DFT results

In<sub>2</sub>Al<sub>2</sub>NAs<sub>3</sub> in Pmm2, keeping the In<sub>2</sub>Al<sub>2</sub>NP<sub>3</sub> lattice by HSE06 hybrid DFT (remark: doubtful) → computed band gap 0.22 eV
MnAl in Pm-3m, -0.5% isotropic strain within the (110) plane by r2SCAN meta-GGA → density of states within about 0.2 eV of the Fermi level 0.516 states/eV per atom, mean Fermi velocity 5.571 10⁵ m/s, spin polarisation near the Fermi level -37.87 %, largest spin moment on one atom 3.308 μB, energy relative to the unstrained cell 0.549 meV/atom, mean in-plane stress, positive in tension -1.395 GPa [experiment: unstrained MnAl (τ, P4/mmm): ordered moment 1.94 μB (for Mn)]
Fe<sub>2</sub>Pt in C2/m by r2SCAN meta-GGA → magnetic moment 2.06 μB/atom
AgIn2BiSe2 in I-4m2 by PET-MAD-S 1.6 (machine-learned potential) → volume 31.3 Å³/atom